First-principles data

Formula  System  Theory  Remark  ETS − [E(neutral passivated site) + E(H2, gas)] [eV]
N3≡Ga• dangling bond near the SiO2/Al0.25Ga0.75N polar-face interfaces  0.6 Å into the Al0.25Ga0.75N from interface 1, the metal face, (0001), of Al0.25Ga0.75N against SiO2, total charge 0, reaction: Ga-H + H′2 → Ga-H′ + HH′  HISS  one path at one site in one model; more than one step, with one saddle converged; not checked against measurements  0.55
As_2O≡Ga• defect near the interface of Al2O3 on cation-ended In0.5Ga0.5As(001)  0.5 Å into the In0.5Ga0.5As from interface 2, the lower cation-terminated (001) face of In0.5Ga0.5As against Al2O3, total charge 0, reaction: among the atoms of Ga-H + H′2, a step that breaks In-H and H-H and forms Ga-H, In-O and H-H  r²SCAN  one path at one site in one model; a more direct path may be much lower; not checked against measurements  0.90
O(Hf)2 dangling-bond defect near the a-HfO2/ML-WSe2 interface  1.5 Å into the amorphous HfO2 from interface 1, total charge 0, reaction: O-H + H′2 → O-H′ + HH′  r2SCAN+rVV10  one path at one site in one model; HSE06 and r2SCAN have different tops; r2SCAN's zero-point terms may not suit the hybrids; not checked against measurements  3.57
a Ge dangling bond (backed by two Ge and one O) near the interface of HfO2 on Ge(001)  0.4 Å into the Ge from interface 2, the lower (001) face of Ge against HfO2, total charge 0, reaction: Ge-H + H′2 → Ge-H′ + HH′  HSE06  one path at one site in one model; an end point may not be fully relaxed; more than one step, with one saddle converged; not checked against measurements  1.17